DFT results

BiInTeSe₂ (R3m) / HSE06 with spin-orbit coupling / band gap with spin-orbit coupling in HSE06 0.27 eV / spin splitting at the valence edge in HSE06 0.000 meV / Rashba coefficient of the valence edge in HSE06 0.00 eV Å / spin splitting at the conduction edge in HSE06 162 meV / Rashba coefficient of the conduction edge in HSE06 1.53 eV Å / share of the conduction edge's spins on one axis in HSE06 50 %
LuRh₃B₂ (P6/mmm) / isotropic Eliashberg theory in PBEsol / superconducting temperature by isotropic Eliashberg theory 3.5 K
ThSbTe₂ (Cmcm), wavelength: 800, thickness: 10 / PBEsol, for the best-conducting or the mean polarisation / energy of the lowest plasmon for the best-conducting or the mean polarisation 15.62 eV
LaCuOSe (P4/nmm) / HSE06 / computed band gap 2.71 eV; vs measured: band gap = 2.82 eV (tetragonal, direct)
Y2N (I41/amd) / r2SCAN / net moment 0.31 μB/atom
zavaritskite (BiOF) (P4/nmm) / vdW-DF-cx / energy of formation -1.90 eV/atom
alpha-SnS (Pnma) / r2SCAN / mean electron mass 0.30 m_e; vs measured: electron mass = 0.45 m_e (orthorhombic, density-of-states)
ThBeGe (P6₃/mmc) / r2SCAN / resistivity at 300 K of a square wire 8 nm wide in r2SCAN 47.0 μΩ cm